First-principles data

Task: estimate the HSE06 ΔSCF on r²SCAN+rVV10 geometries result for a C atom (in a molecule with no bond to the surface; bonded to N and 2 C; C-N 1.35 Å, C-C 1.40 to 1.41 Å) of intact adsorbed benzotriazole on α-cristobalite SiO2(101) with 2.4 OSiMe3 and 2.4 OH per nm² (coverage 0.61 per nm²) (remark: its lab check passed, but had no case like this; one of several forms of this termination).
Answer: C 1s BE (vs. E_vac of the adsorbate-free surface, one-point calibration to experiment) 291.06 eV

Q: What does HSE06 ΔSCF on r²SCAN+rVV10 geometries give for a C atom (bonded to 2 H, C and Zn; C-C 1.53 Å, C-Zn 1.96 Å) of intact adsorbed ZnEt2 on fluorinated monoclinic HfO₂(-111) surface (18.3 F/nm²) (coverage 0.76 × 10¹⁴ cm⁻²) (remark: its lab check passed, but had no case like this; the surface is metastable, as it has a lower form; a bond of the surface opens)?
A: The C 1s BE (vs. E_vac of the adsorbate-free surface, one-point calibration to experiment) is 289.68 eV.